Computed values

With HSE, we obtain for a gold substitutional on gallium in zinc-blende GaAs (charge state -2) (remark: from a small supercell, whose images affect the defect strongly) a nearest-neighbor Au–As distance (4 As atoms) of 2.49 Å and an Au–As stretching force constant for the 4 nearest As neighbors of 5.3 eV/Å².